We ran DFT (PBEsol) on a (010) slab of PdTiSi2 [P2_1/m, #11] (5.3 Å film) and found that its E_vac − E_F is 4.53 eV.
When a (100) slab of ordered Zr0.5Ti0.5Si [Pmn2_1, #31] (7.4 Å film) is calculated with r2SCAN+SOC, the E_vac − E_F is 3.69 eV.